First-principles data

RPBE on rescaled rev-vdW-DF2 geometries run on Cu in place of one Si atom 0.6 Å below the Si-terminated hexagonal MoSi2(10-11) surface (remark: the same calculation in rev-vdW-DF2 missed its lab check on pure metals) finished: ΔE_sub (Cu from Cu(s), Si to Si(s)) = 0.80 eV, energy of the impurity at this site relative to the same kind of site 4.5 Å deep (negative means more stable here) = -0.33 eV
rev-vdW-DF2 run on single B-for-Ti substitution 4.6 Å deep in the Si/Ti-terminated C54-TiSi2(131) slab, B relaxes to an off-site position, axes chosen so that a < b < c (remark: this method missed its lab check on pure metals; metastable, as the impurity lies lower away from the site) finished: substitution energy E_sub with BH3 gas minus 3/2 H2 as the B reservoir and solid Ti as the Ti reservoir = 3.55 eV